Simulation summary

r2SCAN+rVV10 predicts that Ba4Fe2Te4I5 (I4/m) has a calculated energy gap of 0.7 eV.
In the lab, EuB2O4 (Pbcn) shows a density of 4.61 g/cm³. r²SCAN gives europium(II) metaborate (C2/c) a D_calc of 4.63 g/cm³, an energy above the convex hull of competing phases of 7 meV/atom and a cohesive energy per atom of 6.57 eV/atom.